Crystal & Symmetry & Case & Theory & Result \\
\hline
Sb₃Te₄ & Cmmm & - & PBEsol & density of states within about 0.4 eV of the Fermi level 0.375 states/eV per atom \\
Ga3Al3Sb2PAs3 & Cm & - & PBEsol & hole mass (harmonic mean over directions) 0.157 m_e; shear modulus (Hill average) 38.11 GPa; Young's modulus (Hill average) 95.99 GPa; highest zone-centre vibration of the computed cell 372.2 cm⁻¹; energy of mixing from GaAlPAs and GaAlSbAs in the R3m structure -0.516 meV/atom; Poisson's ratio (Hill average) 0.259 \\
Mg₃Zn₂ & C2/m & Cu-for-Zn substitution, substitution level 1/12 & r2SCAN & density of states within about 0.4 eV of the Fermi level 0.286 states/eV per atom \\
WB₄ & P6₃/mmc & (101̄0) facet, slab thickness = 7.6 Å & r²SCAN+SOC & density of states within about 0.2 eV of the Fermi level 0.253 states/eV per atom \\